Task: estimate the PBEsol on r²SCAN geometries result for a neutral Ni vacancy in Ni3Si (Pm-3m) (remark: not checked against measurements).
Answer: formation energy (against bulk Ni) 1.70 eV

Q: What does HISS give for an interstitial O2 molecule in a-InGaO with In:Ga = 2:1 (E_F at the conduction band minimum, O2 gas reservoir, average for sites adjoining voids) (remark: a learned potential made the glass; not checked against measurements, and a related check on crystals missed; without dispersion)?
A: The formation energy (charge -1) is 0.02 eV.

Q: What does rev-vdW-DF2 give for Ni(iPr-amd) adsorbed on Al-terminated NiAl(100) (iPr-amd: N,N'-diisopropylacetamidinate) (remark: this method missed its lab check)?
A: The formation energy (against Ni(s), CH4(g), NH3(g) and H2(g)) is 4.05 eV.

Task: estimate the HSE result for Al2O3/Si(001) interface with a nearby oxygen vacancy (0.5 Å into the amorphous Al2O3 from interface 2, the lower (001) face of Si against Al2O3, at a site bonded to 1 Al + 1 Si, Fermi level at the VBM of Si, against O2 molecules) (remark: one site in one model; includes a wider rearrangement of the stack; not checked against measurements).
Answer: formation energy (charge +1) 5.86 eV

Task: estimate the RPBE//rev-vdW-DF2 result for NH2NH(ads) on Cl-precovered Ir(111) with an Cl areal density of 7.8 × 10^14 cm⁻² (supercell area of 1.03 nm²) (remark: the same calculation in rev-vdW-DF2 missed its lab check on clean surfaces; the search may have missed a lower arrangement of the layer).
Answer: formation energy (against NH3(g) and H2(g)) 1.94 eV and change in adsorption energy from the clean surface (positive if weaker) 0.53 eV

Q: What does optB88-vdW//rev-vdW-DF2 give for CH3O on Ru(0001) in the presence of preadsorbed Cp (1.9 × 10¹⁴ cm⁻²) (supercell area of 1.59 nm²) (remark: the same calculation in rev-vdW-DF2 missed its lab check on clean surfaces)?
A: The formation energy (against CH4(g), H2O(g) and H2(g)) is 0.38 eV.

Q: What does rev-vdW-DF2 give for Cu(P(CH3)3)Cp adsorbed on Al-terminated θ-CuAl2(001) precovered with 6.6 CH3 per nm² (supercell area of 1.83 nm²) (remark: this method missed its lab check on clean surfaces)?
A: The formation energy (against Cu(P(CH3)3)Cp(g)) is -0.62 eV.

Task: estimate the RPBE//rev-vdW-DF2 result for SiH3 on the Si-terminated TiSi2(111) slab (Strukturbericht C54, initial I adatom density 5.9 per nm²) (supercell area of 1.36 nm²) (remark: the same calculation in rev-vdW-DF2 missed its lab check on clean surfaces; the surface itself rearranges; the layer has a lower arrangement that the search missed).
Answer: formation energy (against SiH4(g) and H2(g)) 0.40 eV and change in adsorption energy from the clean surface (positive if weaker) 0.38 eV

Task: estimate the HSE result for interstitial O near the interface of ZrO2/SiO2 on Si(001) (0.2 Å into the amorphous SiO2 from interface 3, the second interface of SiO2 with ZrO2, bonded to 1 O + 2 Zr at charge 0, bonded to 2 Zr at charge -2, Fermi level at the VBM of Si, against O2 molecules) (remark: one site in one model; the defect moves or rebonds away from this site; not converged with the cell's size; its depth differs with its charge; not checked against measurements).
Answer: formation energy (charge -1) 0.70 eV and formation energy (charge -2) -0.65 eV

Q: What does HSE give for N on O's site in amorphous In-Ga oxide (In:Ga = 1:5) (mean over sites, Fermi level at the conduction band minimum, against ½N2 and ½O2) (remark: a learned potential made the glass; not checked against measurements, and a related check on crystals missed; a single hole may be bound too weakly)?
A: The formation energy (charge 0) is 4.58 eV.

Q: What does HSE give for a near-interface C vacancy at nitrided SiO2 on the polar faces of 4H-SiC (3.2 Å into the 4H-SiC from interface 2, the C face, (000-1), of 4H-SiC against nitrided SiO2, at a site bonded to 4 Si, Fermi level at the VBM of 4H-SiC, against graphite) (remark: one site in one model; includes a wider rearrangement of the stack; involves a charge that breaks a bond of the interface's own; not checked against measurements)?
A: The formation energy (charge -1) is 5.91 eV and the formation energy (charge -2) is 9.02 eV.

Q: What does HISS give for an As vacancy close to the interface between Al2O3 and the As-terminated GaAs(001) surface (0.7 Å into the GaAs from interface 1, the upper As-terminated (001) face of GaAs against Al2O3, at a site bonded to 2 Al + 2 Ga, Fermi level at the VBM of GaAs, against grey As) (remark: one site in one model; the defect moves or rebonds away from this site; includes a wider rearrangement of the stack; not checked against measurements)?
A: The formation energy (charge +1) is 3.01 eV and the formation energy (charge 0) is 3.20 eV.

Task: estimate the r²SCAN result for a Ga vacancy near the interface of HfO2 on GaAs(110) (5.0 Å into the GaAs from interface 2, the lower (110) face of GaAs against HfO2, at a site bonded to 4 As, Fermi level at the VBM of GaAs, against α-Ga) (remark: one site in one model; a broken-symmetry spin state; not checked against measurements).
Answer: formation energy (charge -1) 3.77 eV

Q: What does r²SCAN+rVV10//rev-vdW-DF2 give for Rh(C2H4)2 adsorbed on Al/Rh-terminated RhAl(110) precovered with 11.9 Al per nm² (1.01 nm² cell) (remark: the same calculation in rev-vdW-DF2 missed its lab check on clean surfaces)?
A: The formation energy (against Rh(s), CH4(g) and H2(g)) is 2.66 eV and the change in adsorption energy from the clean surface (positive if weaker) is -0.78 eV.

Task: estimate the HISS result for interstitial O near the interface of amorphous HfO2 on amorphous In2O3 (6.8 Å into the amorphous In2O3 from interface 1, bonded to 1 In + 2 O at charge +2, bonded to 4 In at charge -2, Fermi level at the VBM of amorphous In2O3, against O2 molecules) (remark: one site in one model; includes a wider rearrangement of the stack; its depth differs with its charge; not checked against measurements).
Answer: formation energy (charge -2) 6.01 eV

Task: estimate the RPBE//rev-vdW-DF2 result for Hf(MeCp)2N adsorbed on Hf/N-terminated HfN(100) (remark: the same calculation in rev-vdW-DF2 missed its lab check; an adsorbate's ring lies on the surface, and has nearly left its metal).
Answer: formation energy (against Hf(s), CH4(g), NH3(g) and H2(g)) 12.96 eV

Q: What does HISS give for an Al vacancy near the pseudomorphic Al0.5Ga0.5N/GaN(0001) interface (6.0 Å into the Al0.5Ga0.5N from interface 2, the N face, (000-1), of GaN against Al0.5Ga0.5N, at a site bonded to 4 N, Fermi level at the VBM of GaN, against fcc Al) (remark: one site in one model; the defect moves or rebonds away from this site; not converged with the cell's size; a hybrid's energy for a metal is a doubtful reference; not checked against measurements)?
A: The formation energy (charge +4) is 7.00 eV and the formation energy (charge +3) is 7.27 eV.

Task: estimate the HSE result for an As vacancy near the pseudomorphic In0.5Ga0.5As/InP(001) interface (0.8 Å into the In0.5Ga0.5As from interface 1, at a site bonded to 1 Ga + 3 In, Fermi level at the VBM of In0.5Ga0.5As, against grey As) (remark: one site in one model; not converged with the cell's size; not checked against measurements).
Answer: formation energy (charge -2) 4.55 eV and formation energy (charge -3) 5.79 eV

Q: What does r²SCAN+rVV10//rev-vdW-DF2 give for SiCl adsorbed on the Si-terminated NiSi2(111) surface precovered with 15.6 Si atoms/nm² (supercell area of 1.15 nm²) (remark: the same calculation in rev-vdW-DF2 missed its lab check on clean surfaces; the surface itself rearranges)?
A: The formation energy (against SiH4(g), HCl(g) and H2(g)) is -0.36 eV and the change in adsorption energy from the clean surface (positive if weaker) is 0.45 eV.

Q: What does HISS give for interstitial F in amorphous In-Ga oxide (In:Ga = 1:1) (at a site where it rests at charge -1 as a fluoride ion, with F bonded to Ga at 2.00 Å, Ga at 2.13 Å, In at 2.31 Å, Fermi level at the conduction band minimum, against ½F2) (remark: a learned potential made the glass; not checked against measurements; one site in one model; includes a lasting rearrangement of the glass)?
A: The formation energy (charge -1) is -3.82 eV.

Task: estimate the HISS result for F_i defect in amorphous In-Ga-Zn oxide, cation ratio In:Ga:Zn = 5:1:6 (site where the defect resides as a fluoride anion in charge state -1, F coordinated by Ga (2.02 Å), In (2.33 Å) and Zn (2.45 Å), Fermi level at the conduction band minimum, relative to ½F2) (remark: a learned potential made the glass; not checked against measurements; one site in one model; includes a lasting rearrangement of the glass).
Answer: formation energy (charge -1) -3.72 eV

Q: What does HISS give for a Ga vacancy near the interface of Si3N4 on the polar faces of Al0.25Ga0.75N (3.9 Å into the Al0.25Ga0.75N from interface 2, the N face, (000-1), of Al0.25Ga0.75N against Si3N4, at a site bonded to 4 N, Fermi level at the VBM of Al0.25Ga0.75N, against α-Ga) (remark: one site in one model; the defect moves or rebonds away from this site; not converged with the cell's size; a hybrid's energy for a metal is a doubtful reference; not checked against measurements)?
A: The formation energy (charge -3) is 15.27 eV.

Task: estimate the r²SCAN result for interstitial H near the interface of orthorhombic Hf0.5Zr0.5O2(100) on amorphous SiO2 (6.2 Å into the orthorhombic Hf0.5Zr0.5O2 from interface 2, bonded to 1 O at charge +1, bonded to 1 Hf + 1 Zr at charge -1, Fermi level at the VBM of orthorhombic Hf0.5Zr0.5O2, against H2 molecules) (remark: one site in one model; its depth differs with its charge; not checked against measurements).
Answer: formation energy (charge +1) -1.94 eV

Q: What does r²SCAN give for a germanium vacancy (V_Ge) in the vicinity of the Ge(001)-HfO2 interface (depth 7.5 Å into Ge measured from interface 1, the upper Ge(001) face facing HfO2, site bonded to 4 Ge, Fermi energy at the Ge VBM, μ_Ge referenced to Ge) (remark: one site in one model; not converged with the cell's size; not checked against measurements)?
A: The formation energy (charge -1) is 2.80 eV and the formation energy (charge -2) is 2.85 eV.